Computed values

tetragonal Ta4Ni4Ir5 [I4/m] by r²SCAN -> mean Bader basin volume (Ta) 12.2 Å³, mean Bader basin volume (Ni) 12.0 Å³, mean Bader basin volume (Ir) 17.7 Å³
hexagonal CeMgPt [P-62m] by r²SCAN -> mean Bader basin volume (Ce) 22.3 Å³, mean Bader basin volume (Mg) 7.8 Å³, mean Bader basin volume (Pt) 38.1 Å³
Zn4CrSe5 [Cm] by r²SCAN -> mean Bader basin volume (Zn) 14.7 Å³, mean Bader basin volume (Cr) 15.5 Å³, mean Bader basin volume (Se) 31.3 Å³
tetragonal Sc4Co3Zn [P4/mmm] by r²SCAN -> mean Bader basin volume (Sc) 11.2 Å³, mean Bader basin volume (Co) 21.5 Å³, mean Bader basin volume (Zn) 22.0 Å³